The $\mathrm{Li_{Ta}}$ defect in baddeleyite-type TaNO (1 out of 8) was studied in HSE06, where its lattice parameter a equals 5.171 Å, its lattice parameter b equals 4.660 Å, its unit cell dimension c equals 5.379 Å, its mean dopant-site bond length (CN = 7) equals 2.191 Å and its volume change per atom equals 0.234 %.
a rhombohedral Sr$_{2}$PtNiO$_{6}$(11-20) slab (R-3) (8.3 Å thin film) was studied in PBEsol+DMFT, where its maximum long-time d-shell magnetic moment in the paramagnetic phase equals 0.793 Bohr magnetons and its largest equal-time local magnetic moment of any d shell equals 1.380 Bohr magnetons.
Within r²SCAN+D3(BJ), a fluorine atom occupying an oxygen lattice site in Ba2LaRuO6 (R-3) (site fraction 1/18) (remark: not the ground state; doubtful: it includes the strain energy of another functional's geometry) is found to have a ΔE$_{sub}$ of -1.25 eV.
a monoclinic InGa$_{2}$PSb$_{2}$(010) slab (Cm) (6.4 Å thin film) was studied in r2SCAN, where its γ$_{surf}$ equals 0.56 J/m².
The (100) surface of IrAsTe (Pmn21) (5.9 Å film) was studied in PBEsol, where its WF equals 4.94 eV.
a tetragonal TaNb$_{2}$C$_{3}$(100) slab (P4/nmm) (6.3 Å thin film) was studied in HSE06, where its WF equals 4.09 eV.
Within r2SCAN, a cubic Cs$_{2}$KNiF$_{6}$(110) slab (Fm-3m) (12.5 Å thin film) is found to have a calculated energy band gap of 0.00 eV.
The $\mathrm{Sc_{V}}$ defect in triclinic Li$_{3}$VOF$_{5}$ (P1) (1 out of 4) was studied in r²SCAN+rVV10 (remark: doubtful: it includes the strain energy of another functional's geometry), where its ΔE$_{sub}$ equals -1.05 eV.
The $\mathrm{Ag_{Fe}}$ defect in L12 Fe$_{3}$Ga (1 out of 24) was studied in PBEsol, where its ΔE$_{sub}$ equals 1.13 eV.
Within HSE06, a tetragonal TaIr$_{2}$Cu(100) slab (I4/mmm) (4.0 Å thin film) is found to have an electronic DOS in a window of about ±0.2 eV centered on the Fermi energy of 0.573 states/eV per atom.
The $\mathrm{v_{Zn}}^{×}$ defect (next to 2 Zn) in triclinic Sr$_{3}$Zn$_{3}$Al (P-1) (vs. pure elements, 28 atoms/cell) was studied in rev-vdW-DF2 (remark: doubtful: it includes the strain energy of another functional's geometry), where its ΔE$_{f}$ equals 0.75 eV.
Within PBEsol, La substituting for Y (next to 1 As, 2 P and 3 Te) in Y8AsP3Te4 (R-3m) (1 in 16) is found to have a ΔE$_{sub}$ of 0.04 eV.
Within MACE-MPA-0 (machine-learned potential), the $\mathrm{Se_{O}}$ defect in tetragonal scandium oxyfluoride (ScOF) (P4$_{1}$2$_{1}$2) (1 out of 16) is found to have a ΔE$_{sub}$ of 4.96 eV.
Within PBEsol, a neutral Co-on-Rh antisite in RhCo3N (Pm-3m) (40-atom cell, from the pure elements) is found to have a ΔE$_{f}$ of -0.07 eV.
Within LDA, a monoclinic ordered In$_{0.8}$Al$_{0.2}$P$_{0.4}$As$_{0.6}$(010) slab (Cm) (4.2 Å thin film) is found to have an electron affinity χ of 3.76 eV.
Within PBEsol, the (001) surface of RhBi2 (P21/c) (9.3 Å film) is found to have a γ$_{surf}$ of 0.82 J/m².
orthorhombic ordered Ba$_{0.25}$Sr$_{0.5}$Ca$_{0.25}$S (Cmmm) was studied in HSE06, where its isotropic shear modulus μ (Hill approximation) equals 32.67 GPa, its Young's modulus (Voigt–Reuss–Hill average) equals 80.81 GPa, its formation energy referenced to the Cmmm phases of Sr$_{3}$CaS$_{4}$ and Ba$_{3}$CaS$_{4}$ equals -1.727 meV per atom, its Hill-averaged Poisson ratio equals 0.237, its longitudinal sound velocity v$_{l}$ (polycrystalline) equals 5.124 km/s and its polycrystalline shear wave velocity equals 3.009 km/s.
Within GAM, the $\mathrm{v_{La}}^{×}$ defect in monoclinic LaRhSi$_{2}$ (P2$_{1}$/m) (vs. pure elements, 32 atoms/cell) (remark: doubtful: it includes the strain energy of another functional's geometry) is found to have a ΔE$_{f}$ of 3.60 eV.
Mg2In5Bi (Pbam) was studied in HSE06, where its calculated energy band gap equals 0.00 eV.
The $\mathrm{v_{Fe}}^{×}$ defect in trigonal FeNiAs (P31m) (periodic cell with 27 atoms) was studied in PBEsol+DMFT (remark: not the ground state), where its maximum long-time d-shell magnetic moment in the paramagnetic phase equals 2.042 Bohr magnetons and its largest equal-time local magnetic moment of any d shell equals 2.478 Bohr magnetons.
tetragonal AgZnAsO$_{4}$ (I-4) was studied in r²SCAN+rVV10 (remark: doubtful), where its hole effective mass m$_{h}$* harmonically averaged over directions equals 2.160 m₀.
Within PBEsol, a neutral Nb vacancy in Ta2NbN3 (Amm2) (30-atom cell, from the pure elements) is found to have a ΔE$_{f}$ of 3.81 eV.
The $\mathrm{Pt_{Ag}}$ defect (next to 3 La and 6 Mg) in trigonal MgLaAg (P31m) (1 out of 9) was studied in HSE06, where its electronic DOS in a window of about ±0.4 eV centered on the Fermi energy equals 0.770 states/eV per atom.
The $\mathrm{Xe_{i}}^{×}$ defect in hexagonal LaRu (P6$_{3}$/mmc) (periodic cell with 32 atoms) was studied in HSE06 (remark: doubtful), where its electronic DOS in a window of about ±0.4 eV centered on the Fermi energy equals 0.443 states/eV per atom.
cubic BaCaCoWO$_{6}$ (F-43m) was studied in PBEsol, where its volume equals 12.3 Å^3/atom.
Within SevenNet-0 (machine-learned potential), the $\mathrm{v_{C}}^{×}$ defect (site 1 of 4) in orthorhombic ordered Sn$_{0.25}$Si$_{1.25}$Ge$_{0.5}$C (Pmm2) (vs. pure elements, 48 atoms/cell) (remark: doubtful: it relaxed to a cell whose proportions differ from the given one's by over 8%) is found to have a ΔE$_{f}$ of 1.03 eV.
Within LDA, a (100) film of MgScHf (about 8 Å thick, with In for the outermost Mg) is found to have a WF of 3.19 eV.
Within r²SCAN+D4, a 2D slab of monoclinic CuTeSeCl (P2$_{1}$/c) (1-layer slab) is found to have a hole effective mass m$_{h}$* harmonically averaged over directions of 0.804 m₀.
The $\mathrm{v_{N}}^{×}$ defect (site 4 of 8) in monoclinic ordered Sc$_{0.25}$In$_{0.125}$Al$_{0.625}$N (Pm) (periodic cell with 32 atoms) was studied in PBEsol (remark: doubtful), where its net spin magnetisation per cell equals 0.500 Bohr magnetons and its maximum site-projected spin moment equals 0.062 Bohr magnetons.
A sheet of Na2PdCl6 (R-3) (1 layer) was studied in HSE06+D3, where its average nearest-neighbour interatomic distance equals 2.420 Å, its thickness d from the bottommost to the topmost atom equals 2.706 Å and its lattice parameter a equals 6.701 Å.
Within r2SCAN, the (100) surface of HfWO4 (P4/nmm) (7.1 Å film) (remark: doubtful: the cells may differ in a second way, such as a distortion that only some of them made, so their differences needn't come from the stated change) is found to have a WF of 3.54 eV.
A neutral O interstitial in Pd5Si (Cmcm) (36-atom cell, Pd-rich) was studied in HSE06 (remark: doubtful: it includes the strain energy of another functional's geometry), where its ΔE$_{f}$ equals 1.05 eV.